{"formula": "Bi₂TeS₂", "sg": "R3̄m", "xc": "r²SCAN+rVV10", "κ_L along the highest-κ direction at 300 K (r2SCAN, BTE) [W/(m K)]": 2.38}